{"formula": "hafnium titanium vanadium oxide HfTiV2O8", "sg": "Pm", "case": "+2.4% equibiaxial strain in (010)", "xc": "PBE+U", "largest single-site spin moment (m_max) [μ_B]": 0.750}
{"formula": "Ta3NiGa2B", "sg": "Fd-3m", "xc": "DFT-PBE", "largest single-site spin moment (m_max) [μ_B]": 0.000}